Simulation summary

crystal	space group	method	remark	formation energy from the elements [eV atom⁻¹]
ThSi2-type barium digermanide	-	optB88-vdW	doubtful: it includes the strain energy of another functional's geometry	-0.55
BiSbTe4	C2/m, No. 12	PBEsol	-	-0.06